DFT results

Task: estimate the r²SCAN+U result for Cs₂Mn(AsO₄)(CO₃) (space group No. 11).
Answer: hole mass (along b) 3.8 m_e

Task: estimate the r²SCAN+rVV10 result for BaBi3 (space group Cmcm).
Answer: plasma frequency 4.97 eV, rms Fermi velocity 8.69 ×10⁵ m/s, resistivity times mean free path 19.1 ×10⁻¹⁶ Ω m², lowest plasma frequency 2.70 eV, highest plasma frequency 5.86 eV and resistivity times mean free path along best axis 14.6 ×10⁻¹⁶ Ω m²

Q: What does HSE06 give for CsCu(BF₄)₂ (space group No. 148)?
A: The calculated least direct gap is 4.30 eV and the calculated band gap with spin-orbit coupling is 4.26 eV.

Q: What does r²SCAN give for MgPd₅ (space group No. 12)?
A: The resistivity times mean free path along worst axis is 11.0 ×10⁻¹⁶ Ω m².